Calculated properties

product-side complex on the gas-phase ligand-exchange pathway from W(CH3)6 + BH3 to WH(CH3)5 + BH2CH3, multiplicity: singlet | PBE0-D3(BJ)//ωB97X-D3(BJ) (remark: not checked against measurements) | enthalpy at 298 K relative to the separated reactants: -161.5 kJ/mol
bare (111)-oriented iridium surface, ordered monolayer of the carboxylic acid C12H24O3 (R-COOH → RCOO* + ½ H2, R = 11-hydroxyundecyl), packing density 4.49 molecules/nm², 2 per supercell | rev-vdW-DF2 (remark: this kind of calculation missed its lab check; such changes were mostly too negative) | change in work function on coating: -2.32 eV
interstitial O near the interface of amorphous HfO2 on monolayer WSe2, 0.1 Å into the monolayer WSe2 from interface 1, bonded to 1 Hf + 1 Se at charge 0, bonded to 3 Hf at charge -2 | HISS (remark: one site in one model; shallow levels aren't counted; the defect moves or rebonds away from this site; its depth differs with its charge) | stable charge across the gap of monolayer WSe2: -2 e
CH3O adsorbed on I-precovered Mo(110) with 6.2 I atoms per nm², in-plane cell area 1.12 nm² | rev-vdW-DF2 | net Bader charge on the adsorbate: -0.62 e | work function change on adsorption: -0.19 eV | highest harmonic wavenumber of the adsorbate: 3014 cm-1
α-quartz SiO2(0001), initially bare and closed by siloxane bridges, with 4.9 HF per nm² added, recoil ejection of Si(OH)2 from the surface, 19.47 eV recoil of Si(OH)2 as a whole along the outward surface normal, 2 Si-O bonds to the surface, Si 1.32 Å below the highest atom, 1.44 nm² cell, 0 K, single trajectory, departing fragment = kicked atoms plus any ligands still attached, minus any atoms that broke away | r2SCAN molecular dynamics | magnetic moment within the departing fragment's atomic spheres (at 6.94 fs): 0.00 μB | magnetic moment within the departing fragment's atomic spheres (at 14.11 fs): 0.00 μB | magnetic moment within the departing fragment's atomic spheres (at 23.1 fs): 0.00 μB | magnetic moment within the departing fragment's atomic spheres (at 34.56 fs): 0.00 μB | magnetic moment within the departing fragment's atomic spheres (at 54.28 fs): 0.00 μB | magnetic moment within the departing fragment's atomic spheres (at 81.61 fs): 0.00 μB
baddeleyite-type hafnium oxide, vacancy–Lu defect pair (V(O)–Lu(Hf)), at the O site with 3 Hf neighbors (average distance 2.08 Å), spin moment 0 μB in the +1 charge state and 1 μB in the 0 charge state, with the 0 charge state in a metastable structure | r²SCAN (remark: this method missed its lab check) | transition level above valence band (+1/0): 3.16 eV | transition level below conduction band (+1/0): 1.42 eV
layered hexagonal (held flat) ZnO with Co on 4.17% of the cation sites, stress-free, one quasi-random Zn46Co2O48 cell | r²SCAN (remark: not checked against measurements) | lattice constant a: 3.419 Å | lattice constant c: 4.468 Å
SiH3Cl adsorption on the Ru/Si-terminated CsCl-type RuSi(110) surface bearing 7.2 Cl per nm², in-plane cell area 0.97 nm² | r2SCAN+rVV10//rev-vdW-DF2 (remark: the same calculation in rev-vdW-DF2 missed its lab check on clean surfaces; the layer rearranges into a higher form than its reference, and a lower one may exist) | adsorption energy (negative if bound): -0.92 eV
monoclinic zirconia, vacancy–Ca defect pair (V(O)–Ca(Zr)), charge +1, spin 1/2, on the O site with 3 Zr at a mean 2.09 Å, about C1 symmetry, nucleus: O with 2 Zr at 1.98 to 2.08 Å and 1 Ca at 2.27 Å, 2.83 Å from the atom with the most spin | r2SCAN on HSE06 geometries (remark: this charge is never the stable one; in a test radical the isotropic part was over 25% off the all-electron value) | isotropic ¹⁷O hyperfine coupling a: -9.12 MHz | axial ¹⁷O hyperfine coupling b (A∥ = a + 2b): -8.23 MHz
non-crystalline Ga-Zn oxide of metal composition Ga:Zn = 2:1, O atom (neighbours Ga at 1.90 Å (which has 3 O), Ga at 1.93 Å (5 O), Zn at 2.12 Å (4 O), Ga at 2.14 Å (5 O); 3.04 Å from the defect) at an O vacancy holding one H (charge 0; as H on metal; the missing O was bonded to 2 Ga and 2 Zn; nearest metals Ga at 1.8 Å, Ga at 2.0 Å, Zn at 2.1 Å, Zn at 2.7 Å and Zn at 2.8 Å) | r²SCAN (remark: a learned potential made the glass; this form is never the stable one in HSE06) | net s spin on the atom (in its PAW sphere): 0.009 electrons | net p spin on the atom (in its PAW sphere): 0.064 electrons
gaseous GaH3(NCMe), name: (acetonitrile)trihydridogallium | binary-encounter-Bethe (BEB) theory on G0W0 levels//ωB97X-D3(BJ) (remark: not checked against measurements) | electron-impact ionization rate coefficient (Maxwellian electrons, kT = 2 eV): 3.2e-16 m³/s | electron-impact ionization rate coefficient (Maxwellian electrons, kT = 3 eV): 2.5e-15 m³/s | electron-impact ionization rate coefficient (Maxwellian electrons, kT = 5 eV): 1.5e-14 m³/s | electron-impact ionization rate coefficient (Maxwellian electrons, kT = 10 eV): 7.6e-14 m³/s
non-crystalline In-Zn oxide of metal composition In:Zn = 1:3, O atom (bonded to 1 In and 3 Zn; 2.17 Å from the defect) at an O vacancy holding two H (charge +2; as one H on metal and a hydroxyl; the missing O was bonded to 1 In and 3 Zn; nearest metals In at 1.9 Å, Zn at 2.2 Å, Zn at 2.2 Å, Zn at 2.3 Å and In at 3.3 Å) | r²SCAN (remark: such values missed their lab check; a learned potential made the glass) | quadrupole coupling C_Q of ¹⁷O: -1.99 MHz | field-gradient asymmetry η: 0.35
Cl diffusion along the Σ5 (310)[001] symmetric tilt grain boundary in fcc Rh | RPBE (remark: the same calculation in r2SCAN missed its lab check; may depend on the cell's width) | migration barrier of the Cl interstitial or interstitialcy (along [001]): 0.85 eV
HfZrO4 (Pc), N on O's site, on the O site with 2 Hf + 1 Zr neighbours at a mean 2.11 Å, net spin 1 μB at charge +2 and 0 μB at charge +1, in a metastable form at charge +2 | r²SCAN | mass-weighted displacement ΔQ between the charge states (+2/+1): 2.82 amu^½ Å | largest displacement of an atom between the charge states (+2/+1): 0.24 Å
*SiHC(CH3)(NCH3)2 → *SiC(CH3)(NCH3)2 + *H over Co(0001) | rev-vdW-DF2 (remark: this method missed its lab check) | activation barrier from the adsorbed reactant: 0.06 eV
germanium (Ge), H–Sn defect pair (H(i)–Sn(Ge)), at the measured lattice, charge 0, spin 1/2, about C3v symmetry, nucleus: Ge with 4 Ge at 2.44 to 2.45 Å and 1 H at 2.77 Å, 3.97 Å from the atom with the most spin, mean of 3 alike | PBEsol on HSE06 geometries (remark: this charge is never the stable one; not a gapped ground state in this method; sensitive to the k-mesh; the isotropic part lacks core polarization) | isotropic ⁷³Ge hyperfine coupling a: -8.94 MHz | axial ⁷³Ge hyperfine coupling b (A∥ = a + 2b): -0.78 MHz
non-crystalline Ga-Zn oxide of metal composition Ga:Zn = 1:5, random O atom, non-defective | LAK with a full core hole on r2SCAN geometries (remark: such values missed their lab check; a learned potential made the glass) | centroid of the O K-edge absorption (over 528 to 548 eV, with 1 eV broadening, calibrated to ZnO's measured peak, mean over the 3 sites where it's bonded to 2 Ga and 1 Zn): 538.83 eV | centroid of the O K-edge absorption (over 528 to 548 eV, with 1 eV broadening, calibrated to ZnO's measured peak, mean over the 6 sites where it's bonded to 1 Ga and 2 Zn): 538.63 eV | centroid of the O K-edge absorption (over 528 to 548 eV, with 1 eV broadening, calibrated to ZnO's measured peak, mean over the 22 sites where it's bonded to 1 Ga and 3 Zn): 538.56 eV | centroid of the O K-edge absorption (over 528 to 548 eV, with 1 eV broadening, calibrated to ZnO's measured peak, mean over the 24 sites where it's bonded to 4 Zn): 538.48 eV
O at an interstitial site in amorphous In-Ga-Zn oxide (In:Ga:Zn = 2:1:1 at. ratio), site whose q = 0 relaxed structure is a peroxide, cation distances 2.01 Å (Ga) and 2.18 Å (In) for one O, 2.20, 2.21 and 2.60 Å (all In) for the other | HSE06 (remark: a learned potential made the glass; not checked against measurements, and a related check on crystals missed; the RPA puts such levels lower in energy; one site in one model; includes a lasting rearrangement of the glass) | transition level below conduction band (0/-2): 0.83 eV
4H-SiC (P63mc), C on Si's site next to vanadium (V, which isn't a vacancy) on Si's site, 4H polytype, charge +1, on the Si site with 4 C at 1.88 to 1.89 Å and the Si site with 4 C at 1.89 to 1.90 Å | r²SCAN | Bader charge of C (one atom 3.3 Å from the defect's centre): -2.33 e | Bader charge of Si (mean over 4 atoms 4.0 Å from the defect's centre): 2.71 e | Bader charge of Si (one atom 4.5 Å from the defect's centre): 2.71 e
amorphous In-Zn oxide (In:Zn = 2:1), O atom (bonded to 1 In and 2 Zn at 1.91 to 2.30 Å), defect-free, quenched sample 5 | r2SCAN with semicore states (remark: such values missed their lab check; a learned potential made the glass) | quadrupole coupling C_Q of ¹⁷O: 4.50 MHz
amorphous 2:1:3 indium-gallium-zinc oxide, In atom (bonded to 4 O; 3.90 Å from the defect) at an O vacancy (charge 0; the missing O was bonded to 3 In; nearest metals In at 1.9 Å, In at 2.0 Å, In at 2.6 Å, Ga at 2.7 Å and Ga at 3.2 Å) | LAK on r2SCAN geometries (remark: such values missed their lab check, which had only other elements; a learned potential made the glass) | quadrupole coupling C_Q of ¹¹⁵In: -117 MHz
amorphous In-Ga-Zn oxide (In:Ga:Zn = 1:4:1), Zn atom (bonded to 4 O at 1.92 to 2.05 Å), defect-free, quenched sample 6 | LAK on r2SCAN geometries (remark: such values missed their lab check; a learned potential made the glass) | quadrupole coupling C_Q of ⁶⁷Zn: 24.0 MHz
non-crystalline In-Ga oxide of metal composition In:Ga = 1:1, O atom (bonded to 3 In and 1 Ga at 1.89 to 2.59 Å), quenched structure 5, no defects | r2SCAN with semicore states (remark: such values missed their lab check; a learned potential made the glass) | quadrupole coupling C_Q of ¹⁷O: -3.35 MHz
reaction Ru(CH2CHCHCH2)(PhEt)* → Ru(CH2CHCHCH)(PhEt)* + H* on Ru(10-15) precovered with 1.2 PhEt per nm², 1.69 nm² cell, PhEt: ethylbenzene | rev-vdW-DF2 (remark: this method missed its lab check on clean surfaces' barriers; it binds differently on the clean surface) | energy of the transition state less that on the clean surface, both relative to the gas: -0.71 eV